DFT results

| crystal | symmetry | system | method | remark | result | experiment |
|---|---|---|---|---|---|---|
| AgCd<sub>2</sub>GaSe<sub>2</sub>S<sub>2</sub> | Fmm2 | - | r²SCAN+D3(BJ)-ATM | - | calculated energy band gap 1.18 eV | - |
| Al<sub>3</sub>NP<sub>2</sub> | P3m1 | -2% equibiaxial strain in (0001) | PET-OMat-S+D3(BJ) (machine-learned potential) | - | ΔE vs. the undeformed cell 8.118 meV per atom; mean biaxial stress (tension positive) -3.933 GPa | - |
| Ti | P6/mmm | -0.75% uniaxial strain along [0001] | SCAN | - | density of states within about 0.2 eV of the Fermi energy 0.851 states/eV per atom; ⟨v<sub>F</sub>⟩ 2.239 10⁵ m/s; ΔE vs. the undeformed cell 1.039 meV per atom; uniaxial stress σ (positive in tension) -1.898 GPa | - |
| B<sub>3</sub>AlP<sub>3</sub>As | Amm2 | under an applied pressure of 1.5 GPa | GFN1-xTB (tight binding) | - | density of states within about 0.2 eV of the Fermi energy 0.007 states/eV per atom | - |
| SnGe2Si5 | I-42m | - | DFT-HSE06 | - | lowest zone-centre optic mode frequency (negative when imaginary) 98.15 cm^-1 | - |
| CuNbAl<sub>2</sub> | P4/mmm | - | PET-OMAD-S (machine-learned potential) | without LO-TO splitting | highest-frequency Γ mode without LO–TO splitting 357 cm^-1 | - |
| Zn<sub>2</sub>CdHgS<sub>3</sub>Se | Amm2 | +1.5% equibiaxial strain in (100) | DFT-PBEsol | without LO-TO splitting | highest-frequency Γ mode without LO–TO splitting 291 cm^-1 | - |
| CuPt<sub>2</sub>NiAl<sub>4</sub> | Cmmm | - | DFT-PBEsol | without LO-TO splitting | highest-frequency Γ mode without LO–TO splitting 371 cm^-1 | - |
| AuNa3Te2 | R-3c, rhombohedral | - | DFT-HSE06 | doubtful: it includes the strain energy of another functional's geometry | formation enthalpy -0.86 eV atom⁻¹ | - |
| MgSc3O | Pmmm | - | SevenNet-l3i5 (machine-learned potential) | doubtful: it relaxed to a cell whose proportions differ from the given one's by over 8% | mean atomic volume 18.5 Å³/atom | - |
| orthorhombic SnSe | Pnma | sheared by +4.5% between the [010] and [100] axes | r²SCANh | - | calculated energy band gap 1.25 eV | unstrained SnSe (B29, Pnma): band gap 0.88 eV |
| Hf<sub>4</sub>CB<sub>3</sub> | Pm-3m | - | DFT-PBEsol | - | compression modulus 194 GPa | - |
| Sc<sub>2</sub>InN | P6<sub>3</sub>/mmc | keeping the Y<sub>2</sub>InN lattice | DFT-HSE06 | - | density of states within about 0.2 eV of the Fermi energy 0.536 states/eV per atom | - |
| MoPdNi<sub>4</sub> | F-43m | - | HSE12 | - | density of states within about 0.2 eV of the Fermi energy 0.436 states/eV per atom | - |
| TeSe<sub>3</sub>O<sub>12</sub> | P2 | - | DFT-r2SCAN | - | lowest zone-centre optic mode frequency (negative when imaginary) 77.35 cm^-1; one-third of the trace of the high-frequency dielectric tensor 4.459; static refractive index n(0) averaged over directions 2.112 | - |
| MgZr<sub>3</sub> | Pmm2 | - | DFT-PBEsol | - | polycrystalline longitudinal sound velocity 4.670 km/s; polycrystalline transverse sound velocity 2.350 km/s; Debye temperature (elastic) 279.9 K | - |